Relaxed structures from a DFT study of Si on In's site at the P core of the Lomer edge dislocation in InP (F-43m)

They can include metastable forms and reference structures, such as a clean host or a free molecule. Learned potentials proposed many of the starting structures, and made any amorphous part.

The defect in the dipole's cell (In279P280Si, charge -1), relaxed in r2SCAN:
560
Lattice="20.6708 -20.9767 -2.0937 20.6722 20.9767 2.0832 0 0 16.707" pbc="T T T"
In 20.709 -18.76 -0.007
P 22.863 -17.257 -0.006
P 18.738 -17.195 -0.003
In 21.263 -12.77 -0.008
In 25.396 -12.805 -0.009
In 17.2 -12.655 -0.006
In 13.079 -12.493 -0.017
P 27.551 -11.353 -0.009
P 23.346 -11.259 -0.008
P 15.187 -11.15 -0.034
P 19.27 -11.208 -0.009
P 11.022 -11.081 -0.005
In 8.95 -6.912 0.001
In 13.094 -6.912 -0.001
In 17.184 -6.84 -0.005
In 21.202 -6.741 -0.007
In 25.364 -6.73 -0.008
In 29.591 -6.659 -0.009
In 33.796 -6.658 -0.008
P 11.021 -5.536 -0.001
P 6.931 -5.435 0
P 15.111 -5.434 -0.004
P 19.119 -5.235 -0.006
P 23.235 -5.224 -0.007
P 27.42 -5.171 -0.007
P 35.967 -5.17 -0.01
P 31.693 -5.073 -0.008
In 9.652 -1.228 0
In 12.391 -1.228 -0.003
In 1.576 -0.765 0.001
In 5.728 -0.845 0
In 16.316 -0.845 -0.004
In 20.468 -0.766 -0.006
In 24.678 -0.735 -0.005
In 28.923 -0.674 -0.008
In 34.465 -0.674 -0.009
In 38.711 -0.734 -0.01
P 31.694 4.561 1.884
In 29.916 2.776 2.027
In 33.47 2.776 2.022
P 20.241 -20.204 2.082
In 23.132 -15.783 2.082
In 19.023 -15.736 2.086
P 25.284 -14.312 2.081
P 21.123 -14.24 2.083
P 17.124 -14.083 2.083
In 19.293 -9.759 2.079
In 23.368 -9.755 2.081
In 27.551 -9.801 2.08
In 11.022 -9.686 2.095
In 15.195 -9.732 2.062
P 8.921 -8.329 2.084
P 13.122 -8.329 2.082
P 17.248 -8.283 2.072
P 25.453 -8.252 2.081
P 21.308 -8.223 2.08
P 29.617 -8.214 2.08
In 11.021 -4.13 2.09
In 7.062 -4.017 2.09
In 14.98 -4.016 2.085
In 18.893 -3.768 2.083
In 23.012 -3.737 2.082
In 27.266 -3.657 2.085
In 36.121 -3.657 2.082
In 31.695 -3.516 2.08
P 9.072 -2.582 2.089
P 12.97 -2.581 2.086
P 5.256 -2.28 2.089
P 16.787 -2.279 2.084
P 20.873 -2.221 2.083
P 25.04 -2.203 2.084
P 38.347 -2.203 2.079
P 29.36 -2.104 2.085
P 34.026 -2.103 2.085
In 8.511 2.009 2.087
In 13.535 2.009 2.085
In 4.218 2.186 2.088
In 17.828 2.185 2.083
In 22.008 2.216 2.083
In 26.081 2.254 2.082
In 37.309 2.254 2.078
P 11.025 3.209 2.086
P 6.464 3.612 2.088
P 15.582 3.612 2.084
P 19.854 3.719 2.085
P 23.978 3.781 2.084
P 27.808 4.073 2.086
P 35.579 4.072 2.08
In 8.945 8.01 2.086
In 13.101 8.011 2.085
In 17.321 8.171 2.084
In 21.453 8.207 2.082
In 25.515 8.322 2.084
In 29.636 8.484 2.068
P 11.023 9.604 2.085
P 15.166 9.624 2.085
P 19.371 9.717 2.083
P 23.445 9.768 2.081
P 27.528 9.827 2.053
In 25.531 14.136 2.084
In 17.352 14.247 2.085
In 21.513 14.236 2.084
P 23.596 15.741 2.084
P 19.481 15.753 2.084
P 30.576 1.433 4.13
P 32.81 1.432 4.124
In 31.694 5.83 4.104
In 27.52 11.245 4.15
In 20.717 -18.762 4.171
P 22.871 -17.257 4.17
P 18.751 -17.195 4.173
In 21.275 -12.766 4.171
In 25.402 -12.804 4.169
In 17.214 -12.649 4.172
In 13.126 -12.462 4.176
P 27.555 -11.351 4.169
P 23.355 -11.255 4.171
P 19.285 -11.203 4.17
P 11.022 -11.105 4.173
P 15.225 -11.114 4.168
In 8.947 -6.923 4.176
In 13.096 -6.923 4.174
In 17.18 -6.852 4.162
In 21.201 -6.742 4.169
In 25.364 -6.73 4.17
In 29.593 -6.657 4.169
In 33.794 -6.657 4.17
P 11.021 -5.548 4.173
P 6.932 -5.441 4.175
P 15.111 -5.44 4.171
P 19.115 -5.243 4.167
P 23.235 -5.224 4.17
P 27.42 -5.171 4.173
P 35.966 -5.171 4.17
P 31.693 -5.069 4.171
In 9.651 -1.229 4.178
In 12.39 -1.228 4.175
In 1.577 -0.766 4.178
In 5.728 -0.846 4.177
In 16.314 -0.845 4.173
In 20.467 -0.766 4.171
In 24.679 -0.731 4.171
In 38.709 -0.73 4.165
In 28.95 -0.62 4.155
In 34.439 -0.619 4.155
P 7.94 0.616 4.176
P 14.103 0.616 4.174
P 3.761 0.74 4.177
P 18.283 0.74 4.171
P 22.474 0.771 4.172
P 26.679 0.851 4.17
P 36.709 0.852 4.167
In 11.024 4.806 4.174
In 6.66 5.106 4.176
In 15.386 5.106 4.173
In 19.585 5.193 4.174
In 23.694 5.241 4.174
In 27.681 5.498 4.18
In 35.707 5.497 4.175
P 8.924 6.443 4.175
P 13.123 6.444 4.174
P 17.433 6.664 4.174
P 21.593 6.736 4.172
P 25.591 6.894 4.174
P 29.584 7.119 4.166
P 33.804 7.119 4.164
In 11.023 11.169 4.174
In 15.166 11.176 4.174
In 19.348 11.222 4.172
In 23.422 11.218 4.17
P 17.263 12.725 4.173
P 25.467 12.693 4.16
P 13.098 12.762 4.175
P 21.407 12.754 4.171
In 19.703 17.24 4.173
In 23.822 17.208 4.173
P 21.842 18.756 4.173
P 29.365 -2.078 6.247
P 34.02 -2.078 6.247
In 33.473 2.766 6.249
P 31.693 4.482 6.214
P 20.244 -20.206 6.258
In 23.135 -15.783 6.258
In 19.026 -15.734 6.26
P 25.286 -14.312 6.258
P 21.127 -14.239 6.259
P 17.127 -14.082 6.259
In 19.3 -9.756 6.259
In 23.374 -9.752 6.26
In 27.554 -9.799 6.258
In 11.022 -9.698 6.263
In 15.215 -9.706 6.26
P 8.922 -8.333 6.264
P 13.122 -8.333 6.261
P 17.266 -8.266 6.26
P 21.315 -8.22 6.259
P 25.458 -8.249 6.261
P 29.619 -8.211 6.259
In 11.021 -4.137 6.262
In 7.06 -4.021 6.264
In 14.982 -4.02 6.26
In 18.89 -3.777 6.259
In 23.013 -3.736 6.258
In 27.273 -3.642 6.255
In 36.113 -3.641 6.252
In 31.694 -3.5 6.254
P 9.072 -2.588 6.264
P 12.97 -2.587 6.261
P 5.256 -2.282 6.265
P 16.787 -2.281 6.26
P 20.869 -2.226 6.258
P 25.039 -2.2 6.259
P 38.347 -2.2 6.254
In 8.513 2.009 6.264
In 13.533 2.01 6.261
In 4.223 2.185 6.265
In 17.822 2.184 6.26
In 21.999 2.214 6.261
In 26.073 2.258 6.261
In 37.315 2.258 6.257
In 29.913 2.767 6.254
P 11.024 3.209 6.262
P 6.468 3.612 6.264
P 15.578 3.612 6.261
P 19.846 3.719 6.262
P 23.965 3.781 6.261
P 27.799 4.069 6.264
P 35.588 4.068 6.258
In 8.947 8.011 6.263
In 13.099 8.012 6.262
In 17.314 8.173 6.262
In 21.441 8.211 6.261
In 25.501 8.329 6.262
In 29.59 8.515 6.262
P 11.023 9.605 6.263
P 15.162 9.626 6.263
P 19.361 9.721 6.261
P 23.43 9.774 6.26
P 27.49 9.863 6.255
In 25.535 14.125 6.251
In 17.352 14.247 6.263
In 21.514 14.235 6.26
P 23.6 15.734 6.256
P 19.481 15.753 6.261
In 20.717 -18.762 8.347
P 22.87 -17.257 8.346
P 18.751 -17.196 8.347
In 21.275 -12.767 8.348
In 25.402 -12.804 8.346
In 17.214 -12.649 8.346
In 13.126 -12.462 8.346
P 27.555 -11.352 8.346
P 23.355 -11.257 8.348
P 19.285 -11.203 8.348
In 13.096 -6.922 8.349
In 21.203 -6.74 8.348
In 25.369 -6.722 8.347
In 29.594 -6.65 8.345
In 33.793 -6.65 8.346
P 15.111 -5.44 8.35
P 23.236 -5.222 8.347
P 27.425 -5.158 8.347
P 35.961 -5.158 8.344
P 31.693 -5.058 8.346
In 9.652 -1.231 8.35
In 12.391 -1.23 8.347
In 16.314 -0.846 8.348
In 20.465 -0.768 8.346
In 24.678 -0.731 8.348
In 38.71 -0.73 8.342
In 28.946 -0.636 8.345
In 34.442 -0.637 8.345
P 14.103 0.615 8.349
P 18.282 0.739 8.347
P 22.472 0.769 8.348
P 26.678 0.847 8.347
P 36.709 0.848 8.344
P 30.576 1.395 8.347
P 32.81 1.393 8.342
In 15.384 5.105 8.35
In 19.582 5.193 8.35
In 23.691 5.243 8.348
In 27.683 5.505 8.348
In 35.705 5.503 8.342
In 31.695 5.805 8.345
P 21.59 6.737 8.348
P 25.589 6.895 8.349
P 29.592 7.118 8.346
P 33.797 7.118 8.345
In 23.415 11.221 8.349
In 27.5 11.27 8.348
P 25.449 12.711 8.348
In 19.703 17.241 8.349
In 23.825 17.199 8.348
P 21.846 18.751 8.348
P 11.022 -11.105 8.352
P 15.225 -11.113 8.353
In 8.947 -6.923 8.351
In 17.18 -6.851 8.357
P 11.021 -5.547 8.352
P 6.931 -5.44 8.354
P 19.115 -5.241 8.352
In 1.579 -0.767 8.353
In 5.73 -0.846 8.352
P 7.941 0.615 8.351
P 3.762 0.739 8.353
In 11.024 4.806 8.351
In 6.662 5.105 8.352
P 8.924 6.443 8.351
P 13.122 6.444 8.35
P 17.43 6.664 8.351
In 11.023 11.171 8.352
In 15.163 11.178 8.352
In 19.342 11.225 8.351
P 17.258 12.728 8.353
P 13.097 12.765 8.354
P 21.4 12.757 8.35
P 20.24 -20.203 10.437
In 23.132 -15.784 10.434
In 19.023 -15.736 10.434
P 25.284 -14.313 10.434
P 21.123 -14.241 10.436
P 17.124 -14.083 10.434
In 19.293 -9.758 10.437
In 23.369 -9.754 10.436
In 27.551 -9.8 10.434
In 11.022 -9.686 10.429
P 8.921 -8.329 10.443
P 13.123 -8.329 10.441
P 17.248 -8.282 10.447
P 25.455 -8.251 10.433
P 21.309 -8.222 10.437
P 29.618 -8.212 10.432
In 11.021 -4.13 10.436
In 7.062 -4.016 10.44
In 14.981 -4.016 10.435
In 18.894 -3.768 10.436
In 23.014 -3.734 10.436
In 27.274 -3.641 10.439
In 36.112 -3.641 10.436
In 31.694 -3.5 10.437
P 9.072 -2.582 10.439
P 12.97 -2.581 10.437
P 5.256 -2.279 10.442
P 16.787 -2.279 10.437
P 20.873 -2.22 10.436
P 25.04 -2.199 10.437
P 38.346 -2.198 10.432
P 29.366 -2.077 10.444
P 34.02 -2.078 10.444
In 8.513 2.008 10.44
In 13.532 2.009 10.437
In 4.223 2.184 10.441
In 17.822 2.184 10.436
In 21.999 2.213 10.436
In 26.073 2.259 10.433
In 37.315 2.258 10.429
In 29.913 2.767 10.441
In 33.473 2.766 10.436
P 11.024 3.209 10.439
P 6.468 3.612 10.44
P 15.577 3.611 10.437
P 19.846 3.718 10.437
P 23.964 3.78 10.434
P 27.799 4.069 10.432
P 35.588 4.068 10.427
In 8.947 8.01 10.44
In 13.099 8.011 10.439
In 17.314 8.172 10.439
In 21.441 8.21 10.437
In 25.501 8.329 10.436
In 29.59 8.515 10.431
P 11.023 9.605 10.439
P 15.162 9.625 10.44
P 19.361 9.72 10.438
P 23.43 9.774 10.438
P 27.49 9.863 10.44
In 25.535 14.125 10.445
In 21.512 14.236 10.439
In 17.346 14.255 10.439
P 23.6 15.735 10.441
P 19.479 15.755 10.439
In 15.196 -9.731 10.458
P 31.694 4.482 10.476
In 20.709 -18.759 12.526
P 22.863 -17.257 12.523
P 18.738 -17.195 12.524
In 21.264 -12.769 12.526
In 25.396 -12.805 12.523
In 17.2 -12.655 12.524
In 13.08 -12.492 12.54
P 27.551 -11.353 12.522
P 23.346 -11.259 12.524
P 19.271 -11.208 12.526
P 11.022 -11.081 12.53
In 8.95 -6.912 12.526
In 13.094 -6.912 12.524
In 17.184 -6.84 12.524
In 21.202 -6.74 12.524
In 25.364 -6.73 12.522
In 29.593 -6.657 12.521
In 33.794 -6.657 12.522
P 11.021 -5.536 12.527
P 6.931 -5.435 12.529
P 15.112 -5.434 12.525
P 19.12 -5.235 12.525
P 23.235 -5.223 12.523
P 27.42 -5.171 12.52
P 35.966 -5.171 12.517
P 31.693 -5.069 12.519
In 9.651 -1.228 12.528
In 12.39 -1.226 12.525
In 1.576 -0.764 12.532
In 5.728 -0.845 12.53
In 16.314 -0.844 12.526
In 20.468 -0.764 12.525
In 24.679 -0.73 12.526
In 38.708 -0.729 12.521
In 28.949 -0.619 12.536
In 34.439 -0.62 12.536
P 7.939 0.617 12.529
P 14.104 0.617 12.526
P 3.76 0.741 12.531
P 18.283 0.741 12.525
P 22.475 0.773 12.526
P 26.679 0.852 12.523
P 36.708 0.852 12.521
In 11.024 4.805 12.528
In 6.66 5.105 12.529
In 15.385 5.105 12.526
In 19.584 5.192 12.526
In 23.694 5.24 12.522
In 27.681 5.498 12.516
In 35.707 5.497 12.51
P 8.924 6.443 12.528
P 13.123 6.444 12.527
P 17.433 6.663 12.527
P 21.593 6.735 12.525
P 25.591 6.894 12.524
P 29.584 7.119 12.527
P 33.804 7.119 12.525
In 11.023 11.171 12.527
In 15.165 11.177 12.528
In 19.347 11.223 12.526
In 23.422 11.219 12.528
In 27.52 11.245 12.545
P 17.262 12.726 12.525
P 25.467 12.694 12.536
P 13.098 12.764 12.526
P 21.406 12.754 12.528
In 19.701 17.243 12.527
In 23.821 17.209 12.525
P 21.842 18.757 12.526
P 15.188 -11.15 12.555
P 30.576 1.433 12.565
P 32.81 1.432 12.561
In 31.694 5.831 12.585
P 20.24 -20.205 14.613
In 23.108 -15.781 14.612
In 18.971 -15.733 14.614
P 25.269 -14.315 14.611
P 21.087 -14.245 14.613
P 17.049 -14.086 14.612
In 19.295 -9.757 14.612
In 23.369 -9.755 14.612
In 27.551 -9.801 14.61
In 11.022 -9.671 14.616
In 15.208 -9.701 14.614
P 8.92 -8.317 14.617
P 13.123 -8.317 14.615
P 17.261 -8.266 14.613
P 25.454 -8.252 14.611
P 21.31 -8.222 14.612
P 29.617 -8.214 14.609
In 11.021 -4.128 14.616
In 7.062 -4.015 14.618
In 14.98 -4.015 14.614
In 18.893 -3.768 14.613
In 23.012 -3.736 14.612
In 27.266 -3.657 14.608
In 36.121 -3.657 14.606
In 31.694 -3.516 14.61
P 9.072 -2.58 14.618
P 12.97 -2.579 14.615
P 5.256 -2.279 14.619
P 16.787 -2.278 14.614
P 20.873 -2.22 14.612
P 25.04 -2.203 14.612
P 38.347 -2.202 14.607
P 29.36 -2.104 14.605
P 34.026 -2.104 14.606
In 8.511 2.009 14.618
In 13.535 2.01 14.616
In 4.218 2.186 14.62
In 17.827 2.186 14.614
In 22.008 2.217 14.615
In 26.08 2.254 14.613
In 37.309 2.254 14.61
P 11.024 3.209 14.617
P 6.464 3.612 14.618
P 15.582 3.612 14.615
P 19.854 3.719 14.615
P 23.979 3.781 14.611
P 27.808 4.073 14.61
P 35.579 4.072 14.604
In 8.945 8.01 14.617
In 13.101 8.012 14.616
In 17.32 8.171 14.616
In 21.452 8.207 14.615
In 25.515 8.322 14.614
In 29.636 8.485 14.625
P 11.023 9.604 14.616
P 15.166 9.624 14.616
P 19.37 9.717 14.615
P 23.445 9.768 14.617
P 27.528 9.827 14.642
In 25.531 14.137 14.613
In 17.352 14.248 14.614
In 21.513 14.237 14.615
P 23.596 15.741 14.614
P 19.48 15.754 14.615
In 29.916 2.777 14.667
In 33.471 2.776 14.663
P 31.694 4.562 14.805
P 7.94 0.616 16.707
P 14.105 0.616 16.704
P 3.76 0.74 16.708
P 18.285 0.74 16.702
P 22.476 0.77 16.702
P 26.682 0.844 16.7
P 36.706 0.844 16.698
P 30.576 1.344 16.7
P 32.809 1.343 16.696
In 11.024 4.807 16.705
In 6.651 5.106 16.706
In 15.394 5.106 16.703
In 19.608 5.195 16.703
In 23.746 5.244 16.701
In 27.758 5.487 16.701
In 35.629 5.486 16.696
Si 31.694 5.769 16.698
P 8.919 6.442 16.705
P 13.127 6.443 16.704
P 17.448 6.661 16.704
P 21.63 6.731 16.702
P 25.667 6.891 16.702
P 29.814 6.995 16.699
P 33.574 6.995 16.698
In 11.023 11.169 16.704
In 15.166 11.176 16.704
In 19.347 11.222 16.703
In 23.421 11.22 16.703
In 27.508 11.276 16.701
P 17.262 12.725 16.703
P 25.454 12.71 16.702
P 13.098 12.762 16.704
P 21.405 12.755 16.703
In 19.703 17.241 16.703
In 23.822 17.209 16.702
P 21.843 18.757 16.703
